Calculated properties

DD-r²SCAN run on HfO2 in Pca21, Sr on Hf's site next to a vacancy of O, in its lowest form at each charge (remark: not checked against measurements) finished: transition level above valence band (-1/-2) = 5.42 eV, pressure coefficient of the transition level's height above the valence band (-1/-2) = 11 meV/GPa, pressure coefficient of the transition level's depth below the conduction band (-1/-2) = 1 meV/GPa
transition-state theory on r²SCAN+rVV10 run on a-SiOCN (11 at.% H, Si40O40N18C10H14 supercell), reaction Si-C + H2S → Si-SH + H-C of one molecule with one Si-C bond, at one 1.88 Å bond picked as typical, with the attacked Si bonded to 2 O, 1 N and 1 C, and the leaving C to 2 H and 2 Si at angles of 106°, 106° and 129° to the bond (remark: not checked against measurements; the glass is a bond-switching model; may be several orders of magnitude too high; no tunnelling or back reaction) finished: log10 of the rate constant in s⁻¹ (once the molecule is beside the bond, 25 °C) = -18.9, log10 of the rate per bond in s⁻¹ (in equilibrium with the gas at 1 bar, 25 °C) = -35.9
HSE06 on r²SCAN geometries run on indium gallium oxide (amorphous, 1 In per 1 Ga), O atom (bonded to 2 In and 1 Ga; to 1 In and 2 Ga without the defect; 3.84 Å from the defect) at an O vacancy holding one H (charge -1; as H on metal; the missing O was bonded to 3 In and 1 Ga; nearest metals Ga at 1.9 Å, In at 2.4 Å, In at 2.6 Å, In at 2.7 Å and In at 3.1 Å) (remark: such values missed their lab check; a learned potential made the glass; it may ionize in a larger cell; metals trap two of the electrons, and in HSE06 such forms are almost never as stable as charge +1; includes a lasting rearrangement of the glass) finished: quadrupole coupling C_Q of ¹⁷O = 5.13 MHz
ωB97M-V//r²SCAN+rVV10 run on bare (10-10) face of GaN with −1.5% strain parallel to the surface, reaction NH3(g) → NH2* + H* (dissociative adsorption; NH2 goes to the Ga atom and H to the N atom) at two bonded surface atoms (bare Ga and bare N), 1.28 nm² cell (remark: not checked against measurements; a state may be no true minimum) finished: reaction energy (from the separated reactants to the product) = -2.05 eV
r²SCAN+rVV10 run on a single Pb adatom on monolayer 1T-ZrS2 (remark: this method missed its lab check on metal adatoms; may depend on the cell and k-mesh) finished: adsorption energy from the free atom (negative if bound) = -2.374 eV
HSE06 on r²SCAN geometries run on InGaZnO4 in a low-density amorphous state at 4.75 g/cm³, Ga atom (bonded to 4 O; 2.46 Å from the defect) at two interstitial H from a split H2 (charge 0; as one H on metal and a hydroxyl; the metals nearest to either H are Zn at 1.6 Å, Ga at 2.5 Å, Zn at 2.5 Å, Ga at 3.2 Å and In at 3.7 Å) (remark: such values missed their lab check; a learned potential made the glass) finished: quadrupole coupling C_Q of ⁷¹Ga = 20.4 MHz
r²SCAN run on a Si dangling bond (backed by two Si and one O) with added Br near the interface of SiO2 on Si0.75Ge0.25(001) strained to Si, 0.8 Å into the Si0.75Ge0.25 from interface 2 (remark: one site in one model; the site was built around H, so may be tight; a lower structure may be missing; not checked against measurements) finished: binding energy (positive if bound) relative to a free Br atom (charge 0 before and after) = 1.66 eV, binding energy (positive if bound) relative to a free Br atom (Fermi level at the VBM of Si0.75Ge0.25) = 1.60 eV, binding energy (positive if bound) relative to a free Br atom (Fermi level at mid-gap of Si0.75Ge0.25) = 1.66 eV, binding energy (positive if bound) relative to a free Br atom (Fermi level at the CBM of Si0.75Ge0.25) = 1.66 eV
r²SCAN+rVV10 run on a-SiO2 with 4.1 surface OH sites per nm², band of the antisymmetric Si-O stretch of O bonded to two Si (one mode per cell) at the reacting site before the step O-H* + O-SiH3* → (O)2SiH2* + H2 (earlier: SiH3(NiPr2) binds at O-H and loses NiPr2 as HNiPr2), 1.5 nm² cell (remark: such values missed their lab check in r2SCAN+rVV10; one small patch, and a learned potential made the glass) finished: harmonic wavenumber = 1076 cm-1, harmonic wavenumber with D in place of H = 1068 cm-1